Simulation summary

Q: What does r2SCAN meta-GGA give for a Ga atom (bonded to 5 O; 3.46 Å from the defect) at an O vacancy holding one H (charge -1; as H on metal; the missing O was bonded to 1 Ga and 3 Zn; nearest metals Ga at 1.7 Å, Zn at 1.8 Å, Zn at 2.1 Å, Ga at 3.7 Å and In at 3.7 Å) in low-density a-InGaZnO4 model with ρ = 4.75 g·cm⁻³ (remark: not checked against measurements; a learned potential made the glass; it may ionize in a larger cell; metals trap two of the electrons, and in HSE06 such forms are almost never as stable as charge +1; without the cell's charged background, about 0.2 eV higher per unit of positive charge; with the core hole its sign may differ)?
A: The Ga 1s XPS binding energy shift (initial-state approximation) referenced to the mean of all Ga sites in the defect-free film is -0.36 eV and the initial-state Ga 1s core-level binding energy shift relative to the same atom in the defect-free structure is 0.11 eV.

Q: What does r2SCAN on r2SCAN+rVV10 geometries give for a C atom (in a molecule with no bond to the surface; bonded to 3 C) of intact adsorbed benzaldehyde on amorphous SiO2 with 4.1 OH groups/nm² (at a coverage of 0.69/nm²) (remark: one small patch, and a learned potential made the glass; the surface is metastable, as it has a lower form; at best metastable, as a reacted form is lower)?
A: The ground-state Bader charge of C is 0.06 e, the q_Bader(C) with the core hole (hole charge included) is -1.27 e and the adsorbate Bader electron gain in the core-hole state (overstates charge transfer) is 0.08.